Computed values

Ti4CoAl3 (Cm), +1% biaxial strain in the (001) plane, other dimensions held | HSE06 | calculated energy gap 0.00 eV
orthorhombic CaMgTi4O10 (Amm2, orthorhombic), -0.5% uniaxial deformation along [001] | BLYP | calculated energy gap 2.89 eV